[r²SCAN] CuZnRh3Lu3Mg [Pm]: average distance from Zn to its 12 nearest neighbors = 2.930 Å, average distance from Cu to its 12 nearest neighbors = 2.919 Å
[r²SCAN] Cr-Zn-Ir compound CrZn3Ir5 [Imm2]: average distance from Zn to its 12 nearest neighbors = 2.699 Å